Li5CrI8 [Cmmm, orthorhombic] was studied in r2SCAN+U+rVV10, where its bulk elastic modulus equals 19 GPa. Within GW (G₀W₀@r2SCAN), SrIn2P2 [P63/mmc] is found to have a calculated bandgap energy of 1.1 eV. Within DFT (r2SCAN), Y6NbO12 [R-3] is found to have a nearest-neighbour bond length d(Nb–O) of 2.00 Å and a nearest-neighbour bond length d(Y–O) of 2.22 Å. LaLuO2 [R-3m, rhombohedral] was studied in DFT (r2SCAN), where its size of the Lu NMR quadrupolar coupling C_Q equals 1144 MHz, its highest-frequency Lu NQR line equals 245 MHz, its V_zz at the O nucleus equals -0.54 ×10²¹ V/m², its asymmetry parameter of the electric field gradient at O equals 0.00, its size of the O NMR quadrupolar coupling C_Q equals 0.334 MHz and its highest-frequency O NQR line equals 0.100 MHz. Within DFT (r2SCAN), LaYIn2 [P4/mmm] is found to have a calculated bandgap energy of 0.0 eV. ScFeZn11 [C2/m] was studied in DFT (r2SCAN), where its ħω_p equals 2.97 eV, its rms Fermi velocity ⟨v_F²⟩^(1/2) equals 3.93 ×10⁵ m/s, its electrical resistivity times electron MFP equals 24.7 ×10⁻¹⁶ Ω m², its minimum plasma frequency equals 2.29 eV, its maximum plasma frequency equals 3.65 eV and its product of bulk resistivity and mean free path (ρ_0λ) along the optimal axis equals 18.0 ×10⁻¹⁶ Ω m². Within r2SCAN+rVV10, RbKPb2Sb2 [P3m1] is found to have an electron band mass of 0.28 mₑ. CsTl [Fddd, orthorhombic] was studied in DFT (r2SCAN), where its energy separation between the two highest valence bands equals 0.00 eV. Within r2SCAN+U+rVV10, Rb2MoI5Br [Fmm2, orthorhombic] is found to have a calculated minimum direct energy gap of 0.19 eV and a calculated band gap in the presence of spin-orbit coupling of 0.00 eV. Within hybrid DFT (HSE06), Cu2Mg11O13 [C2/m, monoclinic] is found to have a largest absolute integrated magnetization in any Cu atomic sphere of 0.73 Bohr magnetons. Within DFT (r2SCAN), TlAgF4 [Cmmm, orthorhombic] is found to have a calculated bandgap energy of 0.2 eV. Within DFT (r2SCAN), RbAsO2 [Pbcm, orthorhombic] is found to have an elastic constant C11 of 27.2 GPa, an elastic constant C12 of 6.9 GPa, an elastic constant C13 of 1.4 GPa, an elastic constant C22 of 43.5 GPa, an elastic constant C23 of 16.7 GPa and an elastic constant C33 of 100 GPa. Within DFT (r2SCAN), Ca6Mg5Ga [Immm, orthorhombic] is found to have a bandwidth of hyperbolic dispersion of 0.00 eV and an average interband ε₂ between 800 and 2500 nm of 16. HfNb2Ga4 [I4/mmm, tetragonal] was studied in DFT (r2SCAN), where its wavelength of the reflectance dip equals 540 nm and its reflectance R(λ_dip) equals 45 %. Within r2SCAN+U shifted to the HSE06 gap, Ba2FeNbO6 [P-3m1, trigonal] is found to have an ordinary refractive index at 589 nm of 2.25 and a refractive index n_c at 589 nm of 2.28. Within DFT (r2SCAN), LiH3F4 [R-3c, rhombohedral] is found to have a nearest-neighbour bond length d(H–F) of 1.01 Å and a nearest-neighbour bond length d(Li–F) of 2.07 Å. Within hybrid DFT (HSE06), Hf3Ni2Si3 [Cmcm, orthorhombic] is found to have a calculated bandgap energy of 0.0 eV. Mg4Pd15Sb [P4/mmm, tetragonal] was studied in DFT (r2SCAN), where its number of electrons in occupied 4d states per Pd atom equals 9.4, its barycentre of the filled part of the Pd 4d band referenced to the Fermi energy equals -2.60 eV, its number of electrons in occupied 5s states per Sb atom equals 1.6, its barycentre of the filled part of the Sb 5s band referenced to the Fermi energy equals -9.63 eV, its number of electrons in occupied 5p states per Sb atom equals 3.0 and its barycentre of the filled part of the Sb 5p band referenced to the Fermi energy equals -4.90 eV. Within DFT (r2SCAN), Ca2Au9Sn [R-3m, rhombohedral] is found to have an average Bader volume of Ca of 13.9 Å³, an average Bader volume of Au of 21.8 Å³ and an average Bader volume of Sn of 26.2 Å³. Ba2Pt6SiP [R-3m, rhombohedral] was studied in DFT (r2SCAN), where its bulk elastic modulus equals 131 GPa. Within DFT (r2SCAN), Cr3Pd12Al [P4/mmm, tetragonal] is found to have an avg. Bader charge (Cr) of 1.02 e, an avg. Bader charge (Pd) of -0.40 e and an avg. Bader charge (Al) of 1.76 e. In12Ga6Ge [R-3, rhombohedral] was studied in DFT (r2SCAN), where its V_zz at the Ga nucleus equals -3.49 ×10²¹ V/m², its asymmetry parameter of the electric field gradient at Ga equals 0.78, its size of the Ga NMR quadrupolar coupling C_Q equals 14.4 MHz, its highest-frequency Ga NQR line equals 7.90 MHz, its V_zz at the Ge nucleus equals 5.94 ×10²¹ V/m² and its asymmetry parameter of the electric field gradient at Ge equals 0.00. Within r2SCAN+U, BaCo2Sn2O7 [C2/m, monoclinic] is found to have a separation of the two highest valence bands in the VBM spin channel of 0.06 eV. Within DFT (r2SCAN), ScZr2Sn2 [P4/mbm] is found to have a heat of formation of -0.6 eV atom⁻¹.